r²SCAN run on CoPt5Cu4 [P4/mmm] finished: density of states within about 0.2 eV of the Fermi level = 0.731 states/eV per atom, spin polarisation near the Fermi level = -18.93 %, shear modulus (Hill average) = 74.58 GPa, Young's modulus (Hill average) = 200.5 GPa, elastic constant C11 = 352.9 GPa, elastic constant C12 = 133.7 GPa